Calculated properties

At the PBEsol level, PrSCl (space group P4/nmm) (+3.6% shear, axes [110] and [001]) shows an average nearest-neighbour interatomic distance of 2.802 Å, a shortest bond length from Cl to its first coordination sphere of 2.868 Å and a maximum distance from Cl to its first-shell neighbors of 2.952 Å.

At the r2SCAN level, tetra-auricupride (CuAu) (uniaxial ε_[110] = +1.6%, ε⊥ = 0) shows an average nearest-neighbour interatomic distance of 2.698 Å, a shortest bond length from Cu to its first coordination sphere of 2.698 Å and a maximum distance from Cu to its first-shell neighbors of 2.860 Å.